## SrPbCdO2Br2 (space group Cm, monoclinic)
HSE06 results
average Sr-site bond length (3 nearest neighbors): 2.443 angstrom

## In5NP4 (space group R3m), -3% uniaxial strain along [0001]
r2SCAN results
volume per atom: 23 A^3/atom

## Ca2LaTaO6 (space group R-3), at 20 GPa
DD-RSH-CAM+SOC results
calculated energy band gap: 6.6 eV

## Ca6ZrSe8 (calcium zirconium selenide) (space group Fm-3m, cubic)
PBEsol results
lowest zone-centre optic mode frequency (negative when imaginary): 73.20 cm^-1